First-principles data

When monoclinic CuHgTlTe3 (Cm) is calculated with DFT (PBEsol), the shear modulus (Hill average) is 15.74 GPa, the Young's modulus (Hill average) is 42.21 GPa, the Poisson's ratio (Hill average) is 0.341, the longitudinal speed of sound in a polycrystal is 2.969 km/s, the transverse speed of sound in a polycrystal is 1.458 km/s and the elastic Debye temperature is 153.8 K.